According to r2SCAN with semicore states, an In atom (bonded to 5 O at 2.10 to 2.20 Å) in non-crystalline In–Ga–Zn oxide with [In]:[Ga]:[Zn] = 3:1:1 (pristine, quenched model 2) (remark: such values missed their lab check, which had only other elements; a learned potential made the glass) has an indium-115 quadrupolar coupling C_Q of -232 MHz.
According to r²SCAN, the point defect Pt_{Ga} in β-Ga2O3 (C2/m, #12) (4i Wyckoff site, 6 O neighbours, mean distance 2.00 Å) (remark: the spin is unsure) has a number of unpaired electrons (q = +2) of 1, a number of unpaired electrons (q = +1) of 0.0, a number of unpaired electrons (q = 0) of 1 and an on-site magnetic moment of Pt in the +2 charge state, integrated over the PAW sphere of 0.27 μB.
At the ωB97M-V//ωB97X-D3(BJ) level, gaseous Zr(iPr)Cl3 (name: trichloro(isopropyl)zirconium) (remark: not checked against measurements) shows a vertical IE of 9.29 eV, an adiabatic IP of 8.49 eV, an electron affinity at the fixed neutral geometry of 0.67 eV, an AEA of 1.24 eV and an anion VDE of 1.80 eV.
According to harmonic transition-state theory on RPBE//rev-vdW-DF2, the reaction HCl* + O* → OH* + Cl* on Ni/Si-terminated NiSi(111) has a log10 of the forward rate constant in site⁻¹ s⁻¹ at 200 °C and unit coverages of 10.2, a log10 of the forward rate constant in site⁻¹ s⁻¹ at 300 °C and unit coverages of 10.3, a log10 of the forward rate constant in site⁻¹ s⁻¹ at 400 °C and unit coverages of 10.5 and a 300 °C reverse rate constant per site at unit coverages, log10(k/s⁻¹) of -1.5.
According to DFT-LDA, W-doped m-Hf0.5Zr0.5O2 (space group P21/c), 6.25% W and 3.12% charge-compensating vacancies on the cation sites (unstressed, disorder represented by a single Zr15Hf14W2O64 quasirandom cell) (remark: not checked against measurements) has a smallest of the three pseudocubic lattice parameters of 5.060 Å, an intermediate axis length of the pseudocubic unit cell of 5.139 Å and a max(apc, bpc, cpc) of 5.224 Å.
According to r²SCAN, interstitial H in amorphous InGaZnO4 (cooled at 3 K/ps) (charge -1, as a hydroxyl whose O is bonded to Ga at 1.96 Å, In at 2.40 Å, In at 2.53 Å, In at 2.57 Å, with the next O 1.47 Å from H) (remark: a learned potential made the glass; this method's wavenumbers just missed their lab check) has a harmonic ν(O-H) of 2501 cm⁻¹, a r(O–H) of 1.026 Å and a net Bader charge of H of 0.62 e.
At the CCSD(T)//ωB97X-D3(BJ) level, the reaction CH3CCl3(g) + e⁻ → CH3CCl2⁺(g) + Cl⁻(g) + e⁻ (parent molecule: 1,1,1-trichloroethane) (remark: not checked against measurements) shows a 0 K thermochemical threshold energy of 7.29 eV.
According to r2SCAN + dilute-defect thermodynamics with r2SCAN vibrations, the point defect Au_{i} in AuAl (P21/m, #11) (non-split, open-site interstitial, lowest E_f of those found, lattice angle β of 92°) (remark: not checked against measurements) has a log₁₀ of the thermal-equilibrium defect concentration per lattice site at 400 °C at exact stoichiometry of -11.8, a lg cd at thermal equilibrium, 400 °C, +0.2 at.% Al off stoichiometry, cd per lattice site of -13.6 and a lg cd at thermal equilibrium, 400 °C, +0.2 at.% Au off stoichiometry, cd per lattice site of -9.4.
At the r²SCAN level, an H atom (neighbours Zn at 1.69 Å (which has 3 O), Zn at 1.71 Å (3 O); nearest O at 2.89 and 2.91 Å) at an O vacancy holding one H (charge -1; as H on metal; the missing O was bonded to 1 Ga and 3 Zn; nearest metals Zn at 1.7 Å, Zn at 1.8 Å, Zn at 2.3 Å, Ga at 2.8 Å and In at 3.5 Å) in non-crystalline In–Ga–Zn oxide with [In]:[Ga]:[Zn] = 1:2:1 (remark: such values missed their lab check, which had only other elements; a learned potential made the glass; metals trap two of the electrons, and in HSE06 such forms are almost never as stable as charge +1) shows a C_Q(²H) of 0.053 MHz and an asymmetry ηQ of the quadrupole coupling tensor of 0.53.
At the RPBE//rev-vdW-DF2 level, the reaction Ni(Me-amd)* + H* → Ni* + HMe-amd* on Si-terminated NiSi2(111) (HMe-amd: N,N'-dimethylacetamidine, Me-amd: N,N'-dimethylacetamidinate) shows an E_act vs. separately adsorbed reactants of 1.57 eV.
At the r2SCAN+rVV10 level, one NO molecule in amorphous carbon-doped silicon oxide (SiCOH) with a methyl/Si molar ratio of one third (represented by Si30C10O55H30) (saddle point at a single cell's diffusion bottleneck, whose center is 1.45 Å from the closest atom of the guest-free glass, closest contact d(N–H) = 2.37 Å) (remark: the glass is a bond-switching model; the search can miss sites where the gas takes an electron or reacts) shows a highest harmonic frequency of the guest (host atoms fixed) of 1980 cm⁻¹, a harmonic vibrational frequency of the guest's 2nd highest mode with the glass atoms frozen of 210 cm⁻¹, a 3rd highest guest harmonic frequency in the frozen-host approximation of 160 cm⁻¹, a 4th highest guest harmonic frequency in the frozen-host approximation of 130 cm⁻¹ and a 5th highest guest harmonic frequency in the frozen-host approximation of 120 cm⁻¹.
At the r²SCAN level, an O atom (bonded to 4 Zn; 2.72 Å from the defect) at an O vacancy (charge 0; the missing O was bonded to 1 In and 3 Zn; nearest metals Zn at 1.6 Å, Zn at 1.8 Å, In at 1.9 Å, Zn at 3.1 Å and Zn at 3.2 Å) in non-crystalline In-Zn oxide of metal composition In:Zn = 1:3 (remark: not checked against measurements; a learned potential made the glass; it may ionize in a larger cell; with the core hole its sign may differ) shows a ΔEB(O 1s, initial state) with respect to the pristine-film O average of 0.03 eV and an O 1s BE shift (initial state only, same atom, defective minus pristine) of 0.16 eV.
According to r²SCAN, an H atom (neighbours Zn at 1.71 Å (which has 3 O), In at 1.99 Å (5 O), In at 2.45 Å (4 O); nearest O at 2.61 and 2.65 Å) at an O vacancy holding one H (charge +1; as H on metal; the missing O was bonded to 2 In and 2 Zn; nearest metals Zn at 1.8 Å, In at 2.1 Å, In at 2.3 Å, Zn at 2.5 Å and In at 3.1 Å) in non-crystalline In–Ga–Zn oxide with [In]:[Ga]:[Zn] = 1:1:2 (remark: such values missed their lab check, which had only other elements; a learned potential made the glass) has a C_Q(²H) of 0.042 MHz and an asymmetry ηQ of the quadrupole coupling tensor of 0.38.
At the r2SCAN with spin–orbit coupling level, La2Ir7 (R-3m) (r2SCAN structure) shows a product of bulk resistivity and electron mean free path for current along a, with constant mean free path of 18.4 ×10⁻¹⁶ Ω m², a (ρ₀λ)_c, constant mean free path of 30.8 ×10⁻¹⁶ Ω m² and a ρ×λ figure of merit (constant mean free path, from the isotropic average of the conductivity tensor) of 21.3 ×10⁻¹⁶ Ω m².
According to harmonic transition-state theory on optB88-vdW//rev-vdW-DF2, the reaction NH3* + Cl* → NH2* + HCl* on Cu(111) (remark: the same calculation in rev-vdW-DF2 missed its lab check on barriers) has a log10 of the forward rate constant in site⁻¹ s⁻¹ at 200 °C and unit coverages of -2.7, a log10 of the forward rate constant in site⁻¹ s⁻¹ at 300 °C and unit coverages of 0.0, a log10 of the forward rate constant in site⁻¹ s⁻¹ at 400 °C and unit coverages of 2.0 and a 300 °C reverse rate constant per site at unit coverages, log10(k/s⁻¹) of 12.6.
According to transition-state theory on r2SCAN+rVV10, the reaction O-H* + MoCl5 → O-MoCl4* + HCl at a full inhibitor layer of butanoic acid (bound by nPrCOOH + OH* → C4H7O2* + H2O; 3.4 per nm²) on a-SiO2 (4.1 OH/nm²) (lateral cell area 1.45 nm², under 10 Pa of gas) (remark: not checked against measurements; an unconfirmed saddle; one patch of a glass that a learned potential made; the slab has a lower form; with estimated vibrations) has a log₁₀ of the Arrhenius prefactor for the surface reaction starting from the adsorbed state, in s⁻¹, at 400 °C of 13.2 and a log10(k/s⁻¹) from the adsorbed state at 400 °C of -8.0.